Simulation summary

Within GGA-PBEsol, CoPtNi₂Al₄ [No. 139] (ε_biax = -1% in the (001) plane) is found to have a density of states within about 0.2 eV of the Fermi energy of 0.531 states/eV per atom, a spin polarisation of the electronic states near the Fermi level of -23.31 % and a maximum local spin moment of 0.729 μB.
CrFeCo4Ge2 [R-3m] was studied in GGA-PBEsol (remark: doubtful: the average over energy may be far from the value at the Fermi level itself, and can even change the other way), where its density of states within about 0.2 eV of the Fermi energy equals 0.533 states/eV per atom and its spin polarisation of the electronic states near the Fermi level equals 26.13 %.